Within PBE, BaNi2As2 in C2/m is found to have a cell volume per atom of 20.5 A^3/atom.
Within SevenNet-0 (machine-learned potential), the (10-10) face of ZrTaC2 in No. 166 (3.7 Å thick film) is found to have a surface energy per unit area of 2.61 J/m^2.
Within GW (G₀W₀@PBEsol), Rb2TeSe4 in C2/m is found to have a theoretical band gap of 1.54 eV.
V_Au^{0} (next to 2 Ag and 10 Au) in AgAu7 in No. 225 (32-atom simulation cell, Ag-rich chemical potentials) was studied in PET-OMAD-S (machine-learned potential), where its defect formation enthalpy ΔHf equals 0.67 eV.
Within PBE, Au2Ag3Pd3In2 in No. 6 (remark: doubtful: it includes the strain energy of another functional's geometry) is found to have an enthalpy of mixing ΔH_mix from the R3m end members AuAg3In and AuPd3In of -24.88 meV/atom.
A neutral Ni interstitial in Cs2NiO2 in I4/mmm (25-atom cell, from the pure elements) was studied in PBEsol, where its defect formation enthalpy ΔHf equals 2.13 eV.
Within PET-OMat-S+D3(BJ) (machine-learned potential), a nanosheet of ordered PtSe0.25S1.75 in No. 156 (1L) is found to have a formation energy per atom of -0.33 eV atom⁻¹.
The (11-20) face of SrGeTeS6 in No. 149 (12.7 Å thick film) was studied in HSEsol (remark: doubtful: the cells may differ in a second way, such as a distortion that only some of them made, so their differences needn't come from the stated change), where its theoretical direct band gap equals 2.491 eV.